Computed values

TiWAlC (P63mc) | DFT (PBEsol) | resistivity ρ at 300 K 22 micro-ohm cm
PtCu3 (Pm-3m), at 9 GPa | DFT (PBEsol) (remark: doubtful) | resistivity ρ at 300 K 3 micro-ohm cm [measured: PtCu3 (ordered L1_2, Pm-3m) at ambient pressure: resistivity 2.7 μΩ cm (298 K, phonon part only, residual resistivity subtracted)]
Mg-Cd compound Mg2Cd (Fm-3m, #225), on the lattice of Mg2Sn | r2SCAN meta-GGA | resistivity ρ at 300 K 7 micro-ohm cm
AlNbC2 (P3m1) | DFT (PBEsol) | resistivity ρ at 300 K 62 micro-ohm cm